Computed values

formula	symmetry	system	functional	remark	enthalpy of formation [eV/atom]	experiment
21R-silicon carbide	-	-	SOGGA11	-	-0.38	SiC (3C, F-43m): formation enthalpy -0.325 eV/atom (298 K)
Sc2InS	R-3m	-	r2SCAN+D3(BJ)	-	-1.40	-
Ge2Si	P21	-	r2SCAN meta-GGA	-	0.20	-
HfTaS2Se2	Cm	2D form, 1 monolayer	rVV10	-	-1.09	-
Ba2Mg6Si3	P-62m	-	r2SCAN meta-GGA	-	-0.27	-
NiN2S2	C2/m	-	rVV10	-	-0.22	-
YZn2Ga2	I4/mmm	-	HSE06 hybrid DFT	-	-0.46	-
TaNbS5	C2	-	r2SCAN meta-GGA	-	-0.90	-
Sn2Si3	I-4m2	-	r2SCAN meta-GGA	-	0.16	-
Y3Cu3AlIn2	Amm2	-	HSE06 hybrid DFT	doubtful: it includes the strain energy of another functional's geometry	-0.51	-
Ag2Cu3Al	P2/m	-	SCAN+rVV10	doubtful: it includes the strain energy of another functional's geometry	-0.05	-
TaNbCSe2	Cm	-	r2SCAN+D3(BJ)	-	-0.93	-